First-principles data

tetragonal Ti₄V₅ (#139) by r2SCAN → cell volume per atom 15.0 Å³ per atom
monoclinic Ag₂ZnSiSSe₃ (#8), Cm order with 50% unlike pairs by PBEsol → cell volume per atom 22.7 Å³ per atom
trigonal WMoS₂Se₂ (#156) by rev-vdW-DF2 → cell volume per atom 19.1 Å³ per atom
orthorhombic LuZrSi₂ (#38) by PBEsol → cell volume per atom 18.2 Å³ per atom